Q: What does DFT-r2SCAN give for Tb5Ni2Sb in I4/mcm?
A: The volume is 24.3 Å³ per atom.

Task: estimate the r²SCAN+rVV10 result for In3BaI5 in Cmcm, No. 63.
Answer: volume 41.4 Å³ per atom